Q: What does LDA give for a (100)-oriented film of AsCuSe2 (thickness: approx. 8 Å, indexing: ordered cell, substitution: Bi for outermost As)?
A: The valence band maximum below the vacuum level is 4.6 eV.

Task: estimate the r2SCAN result for a (11-20) slab of HInKSb (space group R3m, No. 160) (13.6 Å thin film).
Answer: valence band maximum below the vacuum level 4.1 eV

Task: estimate the r2SCAN result for a (1 0 0) slab of Br5Na3Tl2 (space group C2/m, No. 12) (6.3 Å thin film).
Answer: valence band maximum below the vacuum level 6.4 eV

Task: estimate the HSEsol result for a (1 0 0) slab of CrF8Mn2Sr (space group Cmmm, No. 65) (7.0 Å thin film) (remark: not the ground state).
Answer: valence band maximum below the vacuum level 5.3 eV

Q: What does HSE06 give for a (0 1 0) slab of double perovskite La2O6PtZn (8.6 Å thin film)?
A: The valence band maximum below the vacuum level is 6.2 eV.

Q: What does HSE06 give for the (001) surface of BaTiO3 (space group C2/c) (11.9 Å film)?
A: The valence band maximum below the vacuum level is 6.5 eV.

Task: estimate the HSE12s result for a (11-20) slab of CsSbSn (space group P63mc, No. 186) (4.5 Å thin film).
Answer: valence band maximum below the vacuum level 3.1 eV

Task: estimate the r2SCAN result for the (001) surface of KICl2 (space group C2/c) (17.3 Å film).
Answer: valence band maximum below the vacuum level 6.7 eV

Task: estimate the r2SCAN result for the (100) surface of Mg2Cd3Se2Te3 (space group Imm2) (8.9 Å film) (remark: doubtful: the cells may differ in a second way, such as a distortion that only some of them made, so their differences needn't come from the stated change).
Answer: valence band maximum below the vacuum level 5.8 eV

Task: estimate the PBEsol result for the (10-10) surface of NaSrBi (space group P-62m) (21.6 Å film).
Answer: valence band maximum below the vacuum level 3.0 eV

Task: estimate the HISS result for a (11-20)-oriented film of AlBaHSn (thickness: approx. 11 Å, indexing: ordered cell, substitution: F for outermost H).
Answer: valence band maximum below the vacuum level 4.2 eV

Task: estimate the PBEsol result for a (0 1 0) slab of Ba2CaF6 (space group Immm, No. 71) (8.9 Å thin film).
Answer: valence band maximum below the vacuum level 6.6 eV

Task: estimate the PBEsol result for a (100)-oriented film of GaInN3Y (thickness: approx. 11 Å, indexing: ordered cell, substitution: P for outermost N).
Answer: valence band maximum below the vacuum level 5.5 eV

Q: What does TASK give for the (100) surface of InAl4PSb4 (space group I-4) (9.6 Å film)?
A: The valence band maximum below the vacuum level is 5.0 eV.

Task: estimate the r2SCAN result for the (100) surface of CdHg3ZnTe5 (space group Imm2) (4.5 Å film).
Answer: valence band maximum below the vacuum level 5.2 eV

Q: What does LDA give for a (11-20) slab of IrRbTe2 (space group R-3m, No. 166) (10.3 Å thin film)?
A: The valence band maximum below the vacuum level is 3.4 eV.

Q: What does optB86b-vdW give for a (1 0 0) slab of CaGeMg (space group Pnma, No. 62) (14.8 Å thin film)?
A: The valence band maximum below the vacuum level is 2.4 eV.

Task: estimate the LDA result for a (0 1 0) slab of ordered In0.5Ga0.5BAs2 (space group P1, No. 1) (7.4 Å thin film).
Answer: valence band maximum below the vacuum level 5.1 eV

Task: estimate the LDA result for a (11-20) slab of AgPSr (space group P63/mmc, No. 194) (8.7 Å thin film).
Answer: valence band maximum below the vacuum level 3.5 eV

Q: What does r2SCAN give for the (11-20) surface of KBiTe2 (space group R-3m) (9.0 Å film)?
A: The valence band maximum below the vacuum level is 4.7 eV.

Q: What does r²SCAN+D3(BJ) give for a (0 0 1) slab of CaTiF6 (calcium hexafluorotitanate) (space group Fm-3m, No. 225) (8.2 Å thin film)?
A: The valence band maximum below the vacuum level is 10.0 eV.

Task: estimate the rev-vdW-DF2 result for a 2D sheet of FI2La (space group P63/mmc, No. 194) (4-layer).
Answer: valence band maximum below the vacuum level 6.6 eV

Task: estimate the mBEEF result for a sheet of SbSeO.
Answer: valence band maximum below the vacuum level 5.3 eV

Q: What does HSE06 give for a (1 0 0) slab of AgBr4H2Rb (space group I222, No. 23) (9.2 Å thin film)?
A: The valence band maximum below the vacuum level is 6.3 eV.